Simulation summary

Within EAM (force field), the (110) surface of ZrTiAg [I4mm] (8.7 Å film) is found to have a surface energy of 1.38 J/m2.
Within BEEF-vdW, a neutral gallium-on-yttrium antisite (Ga_{Y}) in Y2PtCu4Ga3 [P-4m2] (30-atom cell) is found to have a density of states within about 0.4 eV of the Fermi level of 0.489 states/eV per atom.
CdGaSbSe [R3m] was studied in r2SCAN+D3(BJ)-ATM, where its calculated widest gap near the Fermi level equals 0.631 eV and its calculated gap between filled and empty levels equals 0.631 eV.
A substitutional tungsten impurity at the nickel site (W_{Ni}) in Ni2SiO4 spinel (25% W) was studied in r²SCAN (remark: doubtful: differences from other cells or methods may come from unequal k-meshes, smearings or other settings), where its largest spin moment on one atom equals 1.618 μB.